Computed values

With r²SCAN, we obtain for Cu2NpSb2O4Se2 (C2/m) a density-of-states mass of conduction electrons of 3.8 m₀, an electron effective density of states (Nc) at 300 K of 1.9e+20 per cm³, an energy separation to the next conduction band of the same spin of 0.01 eV, a separation between the spin-up and spin-down conduction band minima of 0.68 eV, a hole effective mass of 1.6 m₀ and a mdh* of 3.1 m₀.
Calculations on Cs2TlAlH6 (No. 225) with r²SCAN yield a density-of-states mass of conduction electrons of 1.6 m₀, an electron effective density of states (Nc) at 300 K of 5.1e+19 per cm³, a splitting between the lowest and second-lowest conduction bands of 1.99 eV, a hole effective mass of 0.40 m₀, a mdh* of 1.1 m₀ and a Nv at 300 K of 3e+19 per cm³.